1. rhombohedral Nb$_{3}$VTe$_{8}$ (space group R$\bar{3}$m), two-dimensional crystal, N = 3 layers: rVV10 (remark: not the ground state) mean nearest-neighbour (NN) spacing 2.802 Å, thickness excluding van der Waals radii 17.81 Å, average interlayer distance d 7.042 Å
2. tetragonal TaW$_{4}$Mo$_{5}$ (101) (space group P4/mmm), 12.4 Å thick layer: r²SCAN mean nearest-neighbour (NN) spacing 2.652 Å, vertical distance between the film's topmost and bottommost nuclei 11.51 Å, shortest interatomic distance d$_{min}$ 2.559 Å